Simulation summary

HfNbZnC [P-3m1] | optB88-vdW | average volume per atom 15.6 A^3/atom
GaBAs2 [P3m1] | DFT (PBEsol) | average volume per atom 17.9 A^3/atom